Simulation summary

Q: What does RPBE on r²SCAN+rVV10 geometries give for an MFM capacitor at V = 0 (film: Pca21 Hf₀.₅Zr₀.₅O₂ (001), both electrodes: TiN (111) with Ti termination) (8 cation planes thick, ordered alloy, rock-salt TiN strained to fit the film, abrupt single-domain model, polarization counted from cubic fluorite, with Pt in place of the metal of the electrode's first plane at its top interface) (remark: not checked against measurements; an electrode reconstructed)?
A: The difference in electron barrier height averaged over both contacts (upward minus downward polarisation) is 0.36 eV and the ΔE (P_up state minus P_down state) is -1.72 J m⁻².

Task: estimate the PBEsol on r²SCAN geometries result for dissolved Cr in hexagonal Hf (space group P6₃/mmc) (remark: the same calculation in r2SCAN missed its lab check).
Answer: activation energy for interstitial diffusion at equilibrium, referenced to the most stable site 1.40 eV

Q: What does r²SCAN+rVV10 give for a free-standing wurtzite (P6_3mc) GaN(101̄0) slab with 6 cation layers (2×1 lateral cell, bare surfaces) (remark: not checked against measurements)?
A: The effective coordination number in cation layer 1 from the surface, averaged over both faces is 3.4, the effective coordination number in cation layer 2 from the surface, averaged over both faces is 4.0 and the effective coordination number in cation layer 3 from the surface, averaged over both faces is 4.0.

Q: What does r2SCAN meta-GGA give for Fe at an interstitial site paired with a substitutional C impurity in diamond cubic Si (total magnetization (μB): 3 for q = +1, 2 for q = 0, metastable minimum for q = +1) (remark: the pair isn't bound at some charges; such values missed their lab check)?
A: The Franck–Condon shift d_FC in charge state +1, from the geometry of charge state 0 is 0.08 eV, the Huang-Rhys parameter for charge state +1, from the relaxed geometry of charge state 0 is 3.8, the effective harmonic phonon energy of the q = +1 potential energy curve in the +1/0 configuration coordinate diagram is 22 meV, the Franck–Condon shift d_FC in charge state 0, from the geometry of charge state +1 is 0.11 eV, the Huang-Rhys parameter for charge state 0, from the relaxed geometry of charge state +1 is 4.4 and the effective harmonic phonon energy of the q = 0 potential energy curve in the +1/0 configuration coordinate diagram is 24 meV.

Task: estimate the DFT (PBEsol) result for P42/nmc tetragonal HfO₂ containing 3.12% strontium and 6.25% tantalum on the metal sites (σ = 0, single SQS configuration, Hf₂₉Ta₂SrO₆₄) (remark: not checked against measurements; the tetragonal cell is distorted, and is tetragonal only on average).
Answer: calculated band gap (counting any defect levels) 3.77 eV

Q: What does ωB97M-V/SMD//B3LYP-D4 give for the third transition state in the aqueous cleavage of the Zr-O bond of Zr(OH)3-OSi(OH)3 (a cluster model of a silicate of Zr) by HF with H3O⁺ (3 further explicit waters, etchant at 1 mol/L, its parts already together, a path on which the metal first binds the new group; at this point: Zr-O breaks)?
A: The bond order (Wiberg) of the Zr–O linkage to the departing fragment is 0.08.

Q: What does binary-encounter-Bethe (BEB) theory on G0W0 levels//ωB97X-D3(BJ) give for gaseous In(OMe) (name: methoxoindium) (remark: not checked against measurements)?
A: The 70 eV total electron ionisation (EI) cross-section is 9.73 Å², the 100 eV total electron ionisation (EI) cross-section is 9.63 Å², the 200 eV total electron ionisation (EI) cross-section is 7.98 Å², the 500 eV total electron ionisation (EI) cross-section is 4.91 Å² and the 1000 eV total electron ionisation (EI) cross-section is 3.05 Å².

Q: What does r²SCAN+rVV10//rev-vdW-DF2 give for the reaction CoCp(CO)2* → Co(CO)2* + (Cp)* on Si-terminated CoSi2(111) precovered with 3.4 (Cp) per nm² (simulation cell of 1.49 nm² in the surface plane) (remark: the same calculation in rev-vdW-DF2 missed its lab check on clean surfaces' barriers; the barrier may be far too high, as the path may not begin at the reactant's lowest pose; the layer rearranges into a higher form than its reference, and a lower one may exist; the search may have missed a lower arrangement of the layer; DFT didn't follow the whole path)?
A: The activation energy from the adsorbed reactant is 2.12 eV and the E_TS relative to the gas-phase reactant is 1.35 eV.

Task: estimate the RPBE//r²SCAN+rVV10 result for the reaction Cd(CO)* + CO(g) → Cd(CO)2* at a top Cd atom (originally bonded to 7 F) on CdF₂ (111) (lateral cell area of 1.50 nm²) (remark: not checked against measurements; a state may be metastable).
Answer: ligand uptake energy (negative = exothermic) 2.00 eV

Task: estimate the PBEsol ΔSCF on HSE06 geometries result for a Si atom (bonded to 4 N at 1.77 to 1.91 Å; 3.5 Å from the defect's centre; 1.4 Å into the amorphous Si3N4 from the interface at the N face (000-1) of GaN) at interstitial H (charge +1; 0.2 Å into the amorphous Si3N4 from the interface at the N face (000-1) of GaN) in a stack of Si3N4 on the polar faces of GaN (remark: atoms' shifts narrowly missed their lab check; one small model of the interface; the frozen core made Si's shifts 12% too large in test molecules).
Answer: Si 2p core-electron binding energy shift (ΔCEBE), zeroed at the interior average of the amorphous Si₃N₄ film without the defect 1.06 eV, Si 2p binding energy shift due to initial-state effects, relative to the line averaged over the interior of the amorphous Si₃N₄ before the defect is introduced 1.28 eV and final-state relaxation component of the silicon 2p photoemission shift from the average line inside the amorphous Si₃N₄ before the defect is introduced -0.22 eV

Q: What does r²SCAN on r²SCAN+rVV10 geometries give for a surface O atom (bonded to 2 Ga, and to Ti of the adsorbate; 1.8 Å below the adsorbate-free surface's top heavy atom) beside the adsorbed product of the step O-H* + Ti(OiPr)4 → O-Ti(OiPr)3* + iPrOH on (010) β-Ga₂O₃ hydroxylated to 5.8 bridging and 5.8 terminal OH/nm² (θ = 0.73 nm⁻²) (remark: the product may have lower forms)?
A: The ground-state Bader charge of O is -1.26 e and the O Bader charge (core-hole state, incl. hole charge) is -0.77 e.

Task: estimate the PBEsol on r²SCAN geometries result for interstitial B in amorphous TiB₂ (atom relaxed after insertion at the largest voids, unweighted mean over sites) (remark: the same calculation in r2SCAN missed its lab check; a learned potential made the glass; the glass settled further at some sites; single hops understate the barrier to diffusion).
Answer: smallest single-jump activation barrier 1.22 eV and transition-state solution energy for the easiest hop, relative to bulk boron 0.75 eV

Task: estimate the r2SCAN meta-GGA result for N trapped at a vacancy of Si in cubic Mo3 Si1 (space group Pm3̄n) (N coordinated to 4 Mo, one Mo atom shifted from its own site onto the Si sublattice).
Answer: Bader charge on N -1.28 e and N Bader volume 9.8 Å³

Task: estimate the PW6B95-D3(BJ)//ωB97X-D3(BJ) result for the abstraction SiH₂I₂(g) + GeH₃(g) → SiH₂I(g) + GeH₃I(g).
Answer: enthalpy of reaction at 298 K 14.8 kJ/mol

Task: estimate the optB86b-vdW on r²SCAN geometries result for a Sb atom occupying a Si lattice site in hexagonal C2 Si1 Ti3 (space group P6₃/mmc) (remark: not checked against measurements).
Answer: Sb impurity formation energy, referenced to bulk Sb and bulk Si 0.39 eV

Q: What does r2SCAN meta-GGA give for an O atom (bonded to 4 In; 3.87 Å from the defect) at an O vacancy holding one H (charge +1; as H on metal; the missing O was bonded to 2 In and 2 Zn; nearest metals Zn at 1.9 Å, In at 2.2 Å, In at 2.3 Å, Zn at 2.7 Å and In at 3.8 Å) in amorphous oxide of In and Zn in the atomic ratio 5:1 (remark: not checked against measurements; a learned potential made the glass; without the cell's charged background, about 0.2 eV higher per unit of positive charge; with the core hole its sign may differ)?
A: The O 1s binding energy shift without final-state effects, relative to the O average in the defect-free film is 0.15 eV and the ΔE_B(O 1s, initial state) with respect to the same site in the defect-free cell is 0.08 eV.

Q: What does RPBE give for one adsorbed Pb atom on the bare (100) surface of TiN (remark: the same calculation in r2SCAN+rVV10 missed its lab check on barriers; the program warned about an electronic state)?
A: The minimum activation energy for surface diffusion by hopping is 0.487 eV.

Q: What does DD-PBE0 on HSE06 geometries give for a monovacancy paired with a substitutional Be impurity in cubic diamond (C) (charge state -3, total spin 1/2, point group approx. Cs)?
A: The sum of Be atomic spin populations is 0.00 electrons and the sum of C atomic spin populations is 1.00 electrons.

Task: estimate the r²SCAN on r²SCAN+rVV10 geometries result for a Si atom (bonded to 3 H and N; one of 3 alike) of intact adsorbed trisilylamine on bare (0001) face of beta-Si₃N₄ (θ = 0.67 nm⁻²) (remark: the surface is metastable, as it has a lower form; at best metastable, as a reacted form is lower).
Answer: ground-state Bader charge of Si 2.74 e, Si Bader charge (core-hole state, incl. hole charge) 2.07 e and Bader electrons gained by the adsorbate upon core-hole creation (overestimates the charge transfer) 0.35

Q: What does r²SCAN+rVV10 give for a free-standing (011) film of 3 cation layers cut from non-polar orthorhombic (Pbcn) HfO2 (indexed on a 4.9 × 5.7 × 5.2 Å cell, bare) (remark: not checked against measurements; it may have no barrier to the lower form; only metastable)?
A: The ⟨d_bond⟩ in cation layer 1 from the higher-E_vac face is 1.994 Å, the ⟨d_bond⟩ in cation layer 2 from the higher-E_vac face is 2.067 Å and the ⟨d_bond⟩ in cation layer 3 from the higher-E_vac face is 1.994 Å.

Q: What does r2SCAN meta-GGA give for an O vacancy paired with a F atom occupying an O lattice site in quartz (SiO₂) (space group P3₂21) (total magnetization (μB): 1 for q = +2, 0 for q = +1, metastable minimum for q = +2) (remark: one charge is never the lowest (negative U); the pair isn't bound at some charges; one charge would lose its carrier to a band; such energies were too low in their lab check)?
A: The vertical luminescence energy for conduction-band electron capture, initial defect charge +2 is 4.70 eV and the E_abs for hole photoemission to the valence band from q = +2 (vertical) is 1.90 eV.

Q: What does r²SCAN+rVV10 give for the reaction Cl(g) → Cl(surface) on Pd(100) + 13.2 Cl/nm² (adsorbed on the bare surface) (lateral cell area of 1.21 nm²) (remark: this method missed its lab check; a rebuilt layer, which a real surface needn't reach; its electronic state is in doubt; r2SCAN+rVV10's magnetism here may be an artefact)?
A: The avg. reaction energy, zero to current coverage is -2.79 eV.

Q: What does ωB97M-V//ωB97X-D3(BJ) give for the gas-phase ion-pair formation e⁻ + MnCp(CO)(CNMe) → MnCp(CO)⁺ + CNMe⁻ (as loosely held pieces) + e⁻ (CNMe: methyl isocyanide) (remark: not checked against measurements; a ground state's spin is unsure)?
A: The thermodynamic energy threshold E_thr at 0 K is 7.38 eV.

Task: estimate the transition-state theory on PBE0-D3(BJ) on r²SCAN+rVV10 geometries result for one HF molecule in GeSe₂ glass (remark: not checked against measurements; a learned potential made the glass; may hold only below about 10^4 Pa; uncertain by an order of magnitude or more; a real film may be far more permeable; in some cells a lower path may be missing, or what the saddle joins is unconfirmed, or the top is approximate, as no saddle converged).
Answer: log10 of the permeability coefficient in mol/(m·s·Pa) at infinite dilution and 25 °C, median over 5 simulation cells -16.0

Task: estimate the r²SCAN-D4//ωB97X-D3(BJ) result for gaseous SeMe(NHtBu) (name: (tert-butylamido)(methyl)selenium) (remark: not checked against measurements; the ion is at best metastable).
Answer: adiabatic ionization energy 7.10 eV and EA (adiabatic, anion made up of loosely associated fragments) 0.12 eV

Q: What does HSE06 hybrid DFT give for a vanadium atom occupying a B lattice site in c-BN (charge +1, spin 1/2, about D2d symmetry, nucleus: B with 4 N at 1.53 to 1.57 Å, 2.63 Å from the atom with the most spin, mean of 8 alike) (remark: in a test radical the isotropic part was over 25% off the all-electron value)?
A: The A(¹¹B) principal value (smallest in magnitude) is 9.40 MHz, the intermediate-magnitude principal value of A(¹¹B) is 9.86 MHz, the largest-magnitude principal value of A(¹¹B) is 14.7 MHz and the part of the ¹¹B hyperfine constant a_iso due to core-electron spin polarization is -0.70 MHz.

Task: estimate the transition-state theory with Eckart tunneling on r²SCAN-D4//ωB97X-D3(BJ) result for the gas-phase ligand exchange GeH2Cl2 + SiH4 → GeH3Cl + SiH3Cl (remark: not checked against measurements).
Answer: log10 of the bimolecular rate constant in cm³/(molecule·s) at 100 °C (high-pressure limit) -34.1, log10 of the bimolecular rate constant in cm³/(molecule·s) at 200 °C (high-pressure limit) -29.6, log10 of the bimolecular rate constant in cm³/(molecule·s) at 300 °C (high-pressure limit) -26.6 and log10 of the bimolecular rate constant in cm³/(molecule·s) at 400 °C (high-pressure limit) -24.4

Task: estimate the r2SCAN meta-GGA result for a dangling orbital on arsenic back-bonded to one In and two Ga atoms close to where Al₂O₃ meets the In₀.₅Ga₀.₅As(110) surface (1.1 Å into the In0.5Ga0.5As from interface 2, the lower (110) face of In0.5Ga0.5As against Al2O3, total charge 0, reaction: As-H → bare As + H in a nearby bond) (remark: one path at one site in one model; the products have a lower arrangement; only H's modes are counted; not checked against measurements).
Answer: ZPE correction to the forward barrier (H) -0.110 eV, ZPE correction to E_a,fwd with D in place of H -0.078 eV, ΔZPE of the reverse barrier with hydrogen -0.087 eV, ΔE_ZPE,rev (D) -0.061 eV, zero-point vibrational energy (ZPVE) correction to the energy of reaction, with H -0.023 eV and ZPE(final state) − ZPE(initial state), D isotope -0.016 eV

Q: What does r²SCAN+rVV10 give for a bilayer of GaSe-type Ga2SeTe (Se-Ga-Ga-Te from the bottom) with its upper layer shifted 1/6 of the cell's long diagonal from AbbA AccA stacking (sites lettered from the bottom, anions in capitals, AbbA BaaB is at 1/3) (remark: not checked against measurements)?
A: The total energy relative to AbbA BaaB stacking is 46.26 meV per unit cell, the interlayer spacing d (between the facing atomic planes) is 3.822 Å and the electrostatic potential step Δφ across the slab (vacuum above minus below) is 704.8 mV.

Q: What does r²SCAN+rVV10 give for the band of the W-C stretch of C bonded to O and W (mixed with the skeletal bend at C bonded to O and W; 2 modes per cell) at the reacting site after the step W(CO)6 → W(CO)5* + CO* on adsorbate-free Mo(110) (lateral cell size 1.1 nm²) (remark: such values missed their lab check in r2SCAN+rVV10; the product may have lower forms)?
A: The ω_harm (lowest mode of the band) is 420 1/cm and the highest harmonic frequency in the band is 426 1/cm.

Task: estimate the HSE06 on r²SCAN geometries result for an In atom (bonded to 6 O; 3.61 Å from the defect) at an O vacancy (charge 0; the missing O was bonded to 3 In and 2 Zn; nearest metals In at 1.5 Å, In at 2.3 Å, In at 2.4 Å, Zn at 2.4 Å and Zn at 2.5 Å) in In-Ga-Zn oxide (amorphous, 4:1:1 metal atomic ratio) (remark: such values missed their lab check, which had only other elements; a learned potential made the glass).
Answer: C_Q(¹¹⁵In) 123 MHz

Q: What does r²SCAN+rVV10 give for the reaction Ti-O + H2S → Ti-SH + H-O of one molecule with one Ti-O bond in TiO₂ glass (at one 2.08 Å bond picked for a low transition state and for a low product, with the attacked Ti bonded to 5 O, and the leaving O to 2 Ti at an angle of 143° to the bond, in the product) (remark: a learned potential made the glass; other bonds change too; the attacked bond doesn't fully break)?
A: The Bader atomic charge Q of the attacked titanium centre is 2.28 e, the net Bader charge on the departing O is -1.26 e, the partial charge (Bader) on the molecule's S is -0.46 e and the QTAIM charge of the transferred H atom is 0.66 e.